Simulation summary

Calculations on F on O's site next to S on O's site in alpha-quartz SiO2 (P3221) (charge 0, spin 1/2, about C1 symmetry, nucleus: S with 2 Si at 2.07 to 2.11 Å, part of the defect, 2.11 Å from the atom with the most spin) with DD-PBE0 on HSE06 geometries (remark: this charge is never the stable one) yield a quadrupole coupling eQVzz/h of ³³S of 21.7 MHz and a net spin on the atom (in its Voronoi cell) of 0.130 electrons.
Calculations on a complex of sulfur at the nitrogen position and magnesium at the aluminum position in wurtzite AlN (P6₃mc) (charge +1, spin 1/2, about Cs symmetry, nucleus: S with 3 Al at 2.19 to 2.22 Å and 1 Mg at 2.35 Å, part of the defect, 3.16 Å from the atom with the most spin) with DD-PBE0 on HSE06 geometries (remark: the sign means little, as η is near 1) yield a quadrupole coupling eQVzz/h of ³³S of -3.76 MHz.
Calculations on a complex of an interstitial nitrogen atom and sulfur at the carbon position in 4H-SiC (4H polytype, charge 0, spin 1/2, on the hexagonal site of C, about C1 symmetry, nucleus: S with 1 N at 1.59 Å and 3 Si at 2.07 to 2.37 Å, part of the defect, 2.14 Å from the atom with the most spin) with r2SCAN on HSE06 geometries (remark: this charge is never the stable one) yield a quadrupole coupling eQVzz/h of ³³S of -32.2 MHz and a net spin on the atom (in its Voronoi cell) of 0.022 electrons.
Calculations on S on O's site next to interstitial Cu in monoclinic HfO2 (P21/c) (charge +2, spin 1/2, on the O site with 3 Hf at a mean 2.08 Å, about C1 symmetry, nucleus: S with 1 Cu at 2.25 Å and 3 Hf at 2.40 to 2.49 Å, part of the defect, 2.25 Å from the atom with the most spin) with DD-PBE0 on HSE06 geometries yield a quadrupole coupling eQVzz/h of ³³S of -17.6 MHz and a net spin on the atom (in its Voronoi cell) of 0.139 electrons.
Calculations on a complex of sulfur at the oxygen position and magnesium at the gallium position in β-Ga₂O₃ (C2/m) (charge 0, spin 1/2, on the O site with 3 Ga at a mean 1.91 Å and the Ga site with 6 O at a mean 2.00 Å, about C1 symmetry, nucleus: S with 2 Ga at 2.21 to 2.33 Å, 1 O at 2.49 Å and 1 Mg at 2.55 Å, part of the defect and with the most spin) with r2SCAN on HSE06 geometries (remark: this charge is never the stable one) yield a quadrupole coupling eQVzz/h of ³³S of -27.9 MHz and a net spin on the atom (in its Voronoi cell) of 0.573 electrons.